DFT results

According to hybrid DFT (HSE06), La13Bi11O24Se12 [Amm2] has a net magnetic moment μ of 0.00 Bohr magnetons per atom.
At the DFT (r2SCAN) level, TiRuO<sub>4</sub> [#14] shows a net magnetic moment μ of 0.00 Bohr magnetons per atom.
At the vdW-DF3-opt2 level, Pb<sub>2</sub>SnAs<sub>2</sub> [#166] shows a net magnetic moment μ of 0.00 Bohr magnetons per atom.
According to DFT (r2SCAN), MgTi<sub>2</sub>Ta<sub>2</sub>N<sub>6</sub> [#5] has a net magnetic moment μ of 0.00 Bohr magnetons per atom.
According to DFT (r2SCAN), Li<sub>3</sub>MgB<sub>6</sub>C<sub>6</sub> [#162] has a net magnetic moment μ of 0.00 Bohr magnetons per atom.
According to DFT (r2SCAN), BiN (bismuth mononitride) [#160] has a net magnetic moment μ of 0.00 Bohr magnetons per atom.
At the r2SCAN+rVV10 level, cubic barium chloride [#225] shows a net magnetic moment μ of 0.00 Bohr magnetons per atom.
According to r2SCAN+D4, HfTeO4 [Pca21] has a net magnetic moment μ of 0.00 Bohr magnetons per atom.
According to r2SCAN+U, TiVO<sub>3</sub> [#161] has a net magnetic moment μ of 0.00 Bohr magnetons per atom.
According to hybrid DFT (HSE06), LiZn<sub>4</sub>InN<sub>4</sub> [#5] has a net magnetic moment μ of 0.00 Bohr magnetons per atom.
According to DFT (r2SCAN), BeTa<sub>2</sub>O<sub>6</sub> [#136] has a net magnetic moment μ of 0.00 Bohr magnetons per atom.
At the r2SCAN+rVV10 level, Li<sub>2</sub>CdTe<sub>2</sub> [#156] shows a net magnetic moment μ of 0.00 Bohr magnetons per atom.
According to DFT (r2SCAN), Tb5O4F7 [Aem2] (remark: 4f moments left out) has a net magnetic moment μ of 0.00 Bohr magnetons per atom.
According to DFT (r2SCAN), SrFeO<sub>4</sub> (strontium ferrate(VI)) [#88] has a net magnetic moment μ of 0.00 Bohr magnetons per atom.
According to DFT (r2SCAN), YSc<sub>2</sub>Ti<sub>3</sub>B<sub>12</sub> [#183] has a net magnetic moment μ of 0.00 Bohr magnetons per atom.
At the DFT (r2SCAN) level, LiCu<sub>2</sub>O<sub>3</sub> [#119] shows a net magnetic moment μ of 0.00 Bohr magnetons per atom.
According to r2SCAN+rVV10, HgZn<sub>2</sub>Te<sub>2</sub>I<sub>2</sub> [#115] has a net magnetic moment μ of 0.00 Bohr magnetons per atom.
According to r2SCAN+rVV10, ordered PbAs<sub>0.25</sub>P<sub>0.75</sub> [#148] has a net magnetic moment μ of 0.00 Bohr magnetons per atom.
At the DFT (r2SCAN) level, LiTiPtIn [#216] shows a net magnetic moment μ of 0.00 Bohr magnetons per atom.
At the r2SCAN+rVV10 level, Na2PrAsSe2S2 [P21] (remark: 4f moments left out) shows a net magnetic moment μ of 0.00 Bohr magnetons per atom.
At the DFT (r2SCAN) level, Ag2Te3 [R-3m] shows a net magnetic moment μ of 0.00 Bohr magnetons per atom.
At the DFT (r2SCAN) level, Mg2Pt3O8 [P63mc] shows a net magnetic moment μ of 0.00 Bohr magnetons per atom.
According to r2SCAN+U, α1-Cr2P2O7 [C2/c] has a net magnetic moment μ of 0.00 Bohr magnetons per atom.
At the optB86b-vdW level, β-SO3 [P21/c] shows a net magnetic moment μ of 0.00 Bohr magnetons per atom.